First-principles data

Formula  Symmetry  Case  Method  Result
SnCu4Pt3  C2/m, monoclinic  on the lattice of Pt3Pd4Sn  HSE12s  calculated band gap Eg 0.00 eV
FeMn7  Fm-3m, cubic  -  r2SCAN meta-GGA  formation enthalpy 0.52 eV/atom
BiSc4Se3  Pmmm, orthorhombic  -  r2SCAN meta-GGA  formation enthalpy -1.53 eV/atom
Ag6GeSO8  I41/amd  +4.5% shear strain between [100] and [001]  r2SCAN meta-GGA  average nearest-neighbor distance ⟨dNN⟩ 1.858 Å; shortest S–neighbor distance in the first coordination shell 1.480 Å; distance from sulfur to the furthest atom in its first coordination sphere 1.484 Å
CoNi5  C2/m  -  MEAM (force field)  frequency of the lowest Γ-point optical mode (negative values denote imaginary frequencies) 168.3 1/cm
coesite (SiO2)  -  +1.6% biaxial strain in the (010) plane  r2SCAN meta-GGA  directionally averaged hole effective mass (harmonic mean) 4.054 m_e; total energy per atom referenced to zero strain 4.096 meV atom⁻¹; mean biaxial stress (tension positive) 3.982 GPa
Sb2Ga2SSe5  Cm, monoclinic  +0.75% uniaxial strain along [001]  PET-MAD-S 1.6+D3(BJ) (machine-learned potential)  volume 24.2 Å^3/atom
VWS2Se2  P-6m2, hexagonal  -  rVV10  elastic modulus C13 15.25 GPa; elastic modulus C33 53.64 GPa; elastic modulus C44 12.35 GPa; largest atomic spin magnetic moment 0.745 μB; Poisson's ratio (Voigt–Reuss–Hill average) 0.249
Os2PO5  I41/amd, tetragonal  -  r2SCAN meta-GGA  volume 11.7 Å^3/atom
C30H10F6N2O4S2  P21/c, monoclinic  at 4 GPa  r2SCAN+D3(BJ)  distance from hydrogen to the furthest atom in its first coordination sphere 1.080 Å; volume strain εV -14.42 %
NiPt3Fe3Mn  Pmm2, orthorhombic  -  SevenNet-0 (machine-learned potential)  frequency of the lowest Γ-point optical mode (negative values denote imaginary frequencies) 35.90 1/cm
Hf5C4S  R-3m  -  HSE06 hybrid DFT  density of states within about 0.2 eV of the Fermi energy 0.357 states/eV per atom
CoAuAgSn2  P3m1  spins alternating (10-11) planes  DFT (PBEsol)  calculated band gap Eg 0.00 eV
Al3Se2S  C2/m, monoclinic  C2/m order  r2SCAN meta-GGA  formation enthalpy -0.46 eV/atom
Ti4MnAu3  P4/mmm  -  MS0  net magnetization 0.23 μB/atom
Ta4BC  P4/mbm, tetragonal  -  r2SCAN meta-GGA  B0 268 GPa